B3LYP-D4/C-PCM gives the second transition state in the aqueous cleavage of the B-O bond of B(OH)F-OSi(OH)3 (a cluster model of borosilicate glass) by HF2⁻ with NH4⁺ (3 further explicit waters, etchant at 1 mol/L, its parts already together, associative path; at this point: H transfer) a B–O(leaving group) distance of 1.526 Å and an imaginary frequency magnitude of 568 cm-1. ωB97X-D3(BJ) gives the transition state of the gas-phase ligand exchange Rh(hfac)(CO)2 + BH3 → RhH(CO)2 + BH2OC(CF3)(CHC(CF3)(O)) (singlet path, step 2 of 2; hfac: hexafluoroacetylacetonate) a B-O bond distance (bond that forms during the reaction) of 1.49 Å and a B–O Mayer BO (bond made in the reaction) of 0.85. B3LYP-D4/C-PCM predicts that the first intermediate in the aqueous cleavage of the B-O bond of B(OH)2-OSi(OH)3 (a cluster model of borosilicate glass) by water (2 further explicit waters, in pure water, associative path; at this point: adduct) has a B–O(leaving group) distance of 1.425 Å.